Computed values

CsB3H8 [Cmcm], neutral B vacancy (VB) (3-fold site), 72-atom cell by DFT (PBEsol) (remark: doubtful: the result may have an error that comes from the set-up or the analysis) -> mean outward displacement of first-shell atoms from the defect site -0.452 Å